rev-vdW-DF2 predicts that Sc(C2H5)I2 adsorbed on Al/Sc-terminated Al3Sc(111) has a shortest bond from adsorbate Sc to surface Al of 2.80 Å, a shortest bond from adsorbate Sc to surface Sc of 3.46 Å, a shortest bond from adsorbate C to surface Sc of 2.53 Å, a shortest bond from adsorbate H to surface Sc of 2.25 Å, a shortest bond from adsorbate I to surface Sc of 2.93 Å and a longest Sc-C bond length within the adsorbate of 2.69 Å.